Simulation summary

1. AlN, complex of germanium replacing aluminum and sulfur replacing nitrogen (Ge_{Al}–S_{N}), charge +1, spin 1/2, about Cs symmetry, nucleus: Al with 4 N at 1.87 to 1.90 Å, 3.21 Å from the atom with the most spin, mean of 2 alike: PBEsol on HSE06 geometries (remark: this charge is never the stable one) e²qQ/h of ²⁷Al -1.77 MHz, ∫(ρ↑ − ρ↓) dV over the atom's Voronoi cell 0.010 electrons